Simulation summary

Ba6MgZnO8 in R32, rhombohedral / LDA / cell volume per atom: 17.6 Å³/atom
Sc3AlO6 in R-3 / r²SCAN / cell volume per atom: 11.0 Å³/atom
Ga3AlPN3 in Pm, monoclinic, -1.6% axial strain in the [100] direction / PBEsol / cell volume per atom: 12.9 Å³/atom
AgGaSe2O8 in C2/m, monoclinic / HSE06 / cell volume per atom: 14.2 Å³/atom
InGa2AlP4 in I-42m / PBEsol / cell volume per atom: 21.4 Å³/atom
InAlP2 in R3m, +1% biaxial strain in the (11-20) plane / LDA / cell volume per atom: 22.7 Å³/atom
YGa2Si2 in P-3m1 / r2SCAN+rVV10 / cell volume per atom: 19.9 Å³/atom
Hf2Al in P-62m, hexagonal / HSE06 / cell volume per atom: 20.5 Å³/atom
MgRhCu2 in P4/mmm / r²SCAN / cell volume per atom: 13.2 Å³/atom
PbGeSi4 in P3m1, trigonal / r²SCAN / cell volume per atom: 23.4 Å³/atom
Zn5S4Te in I-4m2, tetragonal / PBEsol / cell volume per atom: 20.8 Å³/atom
TiTaCu in P4/nmm / optPBE-vdW / cell volume per atom: 15.9 Å³/atom